crystal, case, theory, remark, isotropic ¹⁴N hyperfine coupling a [MHz], axial ¹⁴N hyperfine coupling b (A∥ = a + 2b) [MHz], quadrupole coupling eQVzz/h of ¹⁴N [MHz], net spin on the atom (in its Voronoi cell) [electrons]
2H-AlN, "complex formed by Ge at the Al position and a N-site vacancy, charge -1, spin 1/2, about Cs symmetry, nucleus: N with 3 Al at 1.87 to 1.90 Å and 1 Ge at 2.01 Å, 4.37 Å from the atom with the most spin, mean of 2 alike", PBEsol on HSE06 geometries, this charge is never the stable one, 10.7, 1.09, 1.25, 0.025